Formula  Case  Functional  Length of the new Al-As bond in the product [Å]  Length of the new C-Ga bond in the product [Å]
adsorbate-free GaAs(110)  reaction Al(CH3)3(g) → Al(CH3)2* + CH3* (dissociative adsorption; Al(CH3)2 goes to the As atom and CH3 to the Ga atom) at two bonded surface atoms (bare Ga and bare As), 1.35 nm² surface cell  r²SCAN+rVV10  2.44  1.97